First-principles data

Formula	Space group	System	Theory	Lattice constant a [Å]	Lattice constant c [Å]	Mean distance from the doped site to its 12 nearest neighbours [Å]	Change in volume per atom [%]
hexagonal BaSi2 (barium disilicide)	P6/mmm	Cs replacing Ba (Cs_{Ba}), dopant: Cs, 12.5%	DFT-r2SCAN	4.101	5.251	3.633	1.808